Computed values

Calculations on CsBiCdCl6 (space group P312) with r2SCAN+rVV10 yield a nearest neighbours (Cd–Cl) of 2.64 Å, a nearest neighbours (Bi–Cl) of 2.72 Å and a nearest neighbours (Cs–Cl) of 3.43 Å.
With r2SCAN meta-GGA, we obtain for Zr3NiPt2ZnAl2 (space group Amm2) a states at Fermi level with spin-orbit coupling of 0.54 per eV per atom and a cohesive energy with spin-orbit coupling of 5.39 eV/atom.
With r2SCAN shifted to the HSE06 gap, we obtain for Ba2LaO6Ta (space group C2/m) a refractive index at long wavelengths of 2.02, an electronic permittivity of 4.06, a refractive index at 589 nm of 2.06, a birefringence at long wavelengths of 0.019, a birefringence at 589 nm of 0.021 and a Abbe number of 36.
With r2SCAN meta-GGA, we obtain for Sn3SrZn3 (space group R-3m) a states at Fermi level with spin-orbit coupling of 0.35 per eV per atom.